Simulation summary

[PBEsol] W2TaB2 (space group P4/mbm, no. 127) (remark: without LO-TO splitting): top zone-centre optical mode = 592 cm-1
[SevenNet-l3i5 (machine-learned potential)] NaAgO2 (space group C2/c, no. 15) (remark: without LO-TO splitting): top zone-centre optical mode = 587 cm-1